Calculated properties

wurtzite-type Al0.67Sc0.33N with lanthanum substituted on 8.33% of the cation sites, (0001) film, in-plane biaxial strain +2%, a single quasi-random Al28Sc16La4N48 configuration by DFT-LDA (remark: the same calculation in r2SCAN+rVV10 missed its lab check) → electromechanical coupling coefficient k_t² 28.7 %
wurtzite AlN alloyed with Zn and V at 25% and 12.5% of the cation sites, respectively, relaxed lattice parameters and positions (zero stress), one Al30Zn12V6N48 SQS, no configurational averaging by HSE06 hybrid DFT (remark: the same calculation in r2SCAN+rVV10 missed its lab check) → electromechanical coupling coefficient k_t² 4.4 %
wurtzite-type AlN with lanthanum substituted on 8.33% of the cation sites, (0001) film, in-plane biaxial strain -2%, a single quasi-random Al44La4N48 configuration by DFT (PBEsol) (remark: the same calculation in r2SCAN+rVV10 missed its lab check) → electromechanical coupling coefficient k_t² 4.1 %
wurtzite Al0.75Sc0.25N with Ca on 4.17% of the cation sites and Hf on 4.17% of the cation sites, stress-free, one quasi-random Al32Sc12Hf2Ca2N48 cell by DFT (PBEsol) (remark: the same calculation in r2SCAN+rVV10 missed its lab check) → electromechanical coupling coefficient k_t² 19.5 %